DFT results

Nb2CuTe4 (Pm, monoclinic) by r2SCAN => computed band gap 0.00 eV